DFT results

bare (-111)-oriented monoclinic HfO₂ surface, one impact of a neutral 25 eV O atom, incident along the normal, on a line that passes 0.80 Å from O 1.2 Å below the top and 1.59 Å from Hf 1.2 Å below the top, slab at 0 K / r²SCAN molecular dynamics (remark: not checked against measurements; one trajectory, not a mean) / relaxed oxygen depth below the host's highest atom, negative above it, for the atom that stays 1.4 angstrom / number of unrestored bonds in the slab between the remaining atoms, after relaxing 2 / post-relaxation number of new bonds between the remaining slab atoms 1